DFT results

Q: What does r2SCAN give for hcp Ru (11-21)[1-100] symmetric tilt grain boundary containing Sn (one solute per 0.84 nm² of GB, occupying the Ru site that is most compressed) (remark: this method missed its lab check)?
A: The solute segregation energy, referenced to a substitutional site in bulk Ru (negative values favour segregation) is -0.14 eV.